First-principles data

According to r2SCAN meta-GGA, B2 Mn4 Ta1 Ti1 [Amm2] (+2.4% uniaxial strain parallel to [100]) (remark: doubtful) has a calculated band gap of 0.00 eV.
According to GW (G0W0 from HSE06), C3 In3 Sc1 [P63/mmc] (same cell size and shape as ScGa3C3) has a calculated band gap of 1.39 eV.